{"formula": "otherwise adsorbate-free InSb(110) surface", "case": "reaction C2H5* + H* → C2H6(g) (recombinative desorption) at two top atoms that face each other across a trough (In-C2H5 and Sb-H), slab model with a 1.80 nm² lateral cell", "xc": "r²SCAN+rVV10", "d(C–H) at the TS (bond formed) [Å]": 1.66, "R(In-C) in the transition-state geometry, bond broken [Å]": 2.40, "R(Sb-H) in the transition-state geometry, bond broken [Å]": 1.90, "lower bound on the TS imaginary frequency [cm-1]": 1015}